DFT results

crystal & system & theory & remark & lattice thermal conductivity (T = 300 K, boundary mean free path Λb = 20 nm) [W/m-K] & lattice thermal conductivity (T = 300 K, boundary mean free path Λb = 100 nm) [W/m-K] & lattice thermal conductivity (T = 300 K, boundary mean free path Λb = 1000 nm) [W/m-K] \\
\hline
cubic aluminum arsenide & point defect Ge_Al, charge +1, no free-carrier scattering, 1e20 defects/cm³ & HSE06 (partly with r2SCAN force constants) + T-matrix and Boltzmann transport & the same calculation in r2SCAN missed its lab check on dopants that give free carriers; the defect's scattering is probably a little low & 8.41 & 20.9 & 42.5 \\